compound	space group	functional	reflectance (450 nm) [%]	reflectance (550 nm) [%]	reflectance (633 nm) [%]	reflectance (650 nm) [%]
Ti4Cu2O	Fd-3m	r2SCAN meta-GGA	54	51	51	51
Ca$_{4}$RhAu$_{2}$	R$\bar{3}$m, no. 166	r2SCAN meta-GGA	67	66	62	61
CaAg$_{4}$Al$_{2}$	I4/mmm, no. 139	r2SCAN meta-GGA	65	60	65	66
orthorhombic CrRuO4	No. 65	r2SCAN+U	21	24	25	27
Pt9ZnSn2	P4/mmm	r2SCAN meta-GGA	60	67	64	63
Y$_{3}$Mg$_{3}$RhCu$_{2}$	P$\bar{6}$2m, no. 189	r2SCAN meta-GGA	49	57	63	62
YSc6Te8	Fm-3m	r2SCAN+rVV10	30	26	22	21
Cr$_{2}$ZrTaO$_{8}$	Cmmm, no. 65	r2SCAN+U	18	15	13	13